PdNi3Ge2Si2 (Pm), -0.5% biaxial strain in the (001) plane | DFT (PBEsol) | near-Fermi-level density of states (DOS, window half-width ≈ 0.2 eV): 0.282 states/eV per atom | strain energy per atom: 0.630 meV atom⁻¹ | half-trace of the in-plane stress tensor (compression negative): -1.371 GPa
Sn (Pmmn) | MS2 (remark: doubtful: it includes the strain energy of another functional's geometry) | ΔE relative to Pm-3m: -48.38 meV atom⁻¹
Ba2SrO3 (P-3m1, #164), at 1 gigapascals | rigid-ion Morse (force field) | average volume per atom: 19.2 Å³ per atom
HNiO2 (Cmcm) | DFT (r2SCAN) | ΔEf: -1.01 eV/atom [expt.: HNiO2 (phase not stated): formation enthalpy = -391.2 kJ/mol (298 K)]
Zn2SO4 (P2/c, #13) | DFT (LDA) | ΔEf: -1.37 eV/atom
HfMoN2 (P-3m1, #164) | DFT (PBE) | average electron speed at the Fermi level: 3.793 10⁵ m/s
zinc silicon nitride (R3m, #160) | PET-OMAD-S+D3(BJ) (machine-learned potential) | GH: 96.17 GPa | polycrystalline Young's modulus (Hill): 247.1 GPa | C11: 346.4 GPa | C12: 116.6 GPa | C13: 102.2 GPa | C33: 387.6 GPa
CaPb2V2O7 (Cmc21) | PBE+U | largest on-site spin moment: 0.990 μ_B